First-principles data

Formula & Symmetry & System & Functional & Remark & Result \\
\hline
NbW$_2$S$_4$Te$_2$ & P1 & $\mathrm{V_{Te}}$ (q = 0) center (site 2 of 2), 36-atom cell & r2SCAN+rVV10 & - & density of states within about 0.4 eV of the Fermi level 0.361 states/eV per atom \\
InCoF6 & R-3 & - & r2SCAN+rVV10 & doubtful: the run may have ended in a false, metastable or unconverged electronic or spin state & density of states within about 0.4 eV of the Fermi level 0.346 states/eV per atom; spin polarisation near the Fermi level -99.97 % \\
PdAu$_7$ & Fm$\bar{3}$m & $\mathrm{Ag_{Au}}$ center (next to 12 Au), 3.57% Ag & r2SCAN+rVV10+SOC & doubtful: the k-mesh, or the interpolation on it, may be too coarse & density of states within about 0.4 eV of the Fermi level 0.275 states/eV per atom \\
CoNiGe & Pmc2$_1$ & $\mathrm{Ni_{Ge}}$ (q = 0) center (next to 3 Co and 7 Ni), 24-atom cell & HISS & - & density of states within about 0.4 eV of the Fermi level 0.220 states/eV per atom; spin polarisation near the Fermi level 10.35 %; net spin moment of the cell 14.94 μB; largest spin moment on one atom 1.867 μB \\
Zr$_6$FeBi$_2$ & P31m & $\mathrm{Sb_{Bi}}$ center, 1 in 6 & LDA & doubtful: the cells may differ in a second way, such as a distortion that only some of them made, so their differences needn't come from the stated change & density of states within about 0.4 eV of the Fermi level 0.977 states/eV per atom \\
Sr2Au & I4/mcm & neutral Sr-on-Au antisite, 24-atom cell & r2SCAN+D4 & - & density of states within about 0.4 eV of the Fermi level 0.796 states/eV per atom \\
ordered Sn$_{0.5}$Ge$_{6.5}$C & Cm & $\mathrm{V_{Ge}}$ (q = 0) center (site 13 of 13), 48-atom cell & PBEsol & doubtful: a label or description may not fit the structure that was computed & density of states within about 0.4 eV of the Fermi level 0.188 states/eV per atom \\
La$_3$Pd & Cmcm & $\mathrm{V_{La}}$ (q = 0) center (14-fold site), 24-atom cell & PBEsol & - & density of states within about 0.4 eV of the Fermi level 1.308 states/eV per atom \\
IrZnGa$_4$ & I4/mcm & $\mathrm{H_{i}}$ (q = 0) center, 24-atom cell & HSE06 & - & density of states within about 0.4 eV of the Fermi level 0.295 states/eV per atom \\
Ru$_2$CoNi & P$\bar{6}$m2 & $\mathrm{Ni_{Ru}}$ (q = 0) center, 36-atom cell & r2SCAN & - & density of states within about 0.4 eV of the Fermi level 1.089 states/eV per atom; spin polarisation near the Fermi level 12.23 %; largest spin moment on one atom 1.836 μB \\
ScZr$_3$O & Pm$\bar{3}$m & $\mathrm{Ti_{Sc}}$ center, 1 in 8 & r2SCAN & - & density of states within about 0.4 eV of the Fermi level 0.878 states/eV per atom \\
Sc$_4$IrCoNi$_2$ & R$\bar{3}$m & - & r2SCAN+SOC & - & density of states within about 0.4 eV of the Fermi level 0.602 states/eV per atom \\
Sc$_4$SbTe$_4$ & C2/m & - & r2SCAN+rVV10 & - & density of states within about 0.4 eV of the Fermi level 0.373 states/eV per atom \\
Ta$_3$TiVC$_5$ & R3m & - & BLYP & - & density of states within about 0.4 eV of the Fermi level 0.367 states/eV per atom \\
A15 Mo$_3$Sn & Pm$\bar{3}$n & $\mathrm{La_{Mo}}$ center, 8.33% La & r2SCAN & - & density of states within about 0.4 eV of the Fermi level 0.571 states/eV per atom \\
WRuCu$_2$Al$_6$ & C2 & $\mathrm{Au_{Cu}}$ center (14-fold site), 1 in 6 & PBEsol & - & density of states within about 0.4 eV of the Fermi level 0.462 states/eV per atom \\